Calculated properties

We ran DFT-r2SCAN on a two-dimensional crystal of Br3ClCr2I2 (remark: doubtful: the cell and its end members may not have kept one structure) and found that its mixing energy relative to isostructural Cr2Cl3Br3 and Cr2I3Br3 sheets is 0.104 meV atom⁻¹.